Calculated properties

Cu3Au-type Au₃Pd, point defect Bᵢ×, 32-atom cell, Au-rich / SevenNet-0 (machine-learned potential) / formation energy: 0.25 eV